We ran PBEsol on rescaled r2SCAN geometries on an isolated [001] nanowire with a diameter of 0.63 nm, made of Pt2Si [I4/mmm] (12 atoms/cell, cell formula Pt8Si4) and found that its density of states at the Fermi level is 0.788 states/(eV atom).

We ran DFT-r2SCAN on substitutional Nb in Hf [P63/mmc] and found that its magnetic moment of Nb is 0 μB, its relaxation volume is -4.1 Å³ and its shortest Nb-Hf distance is 3.10 Å.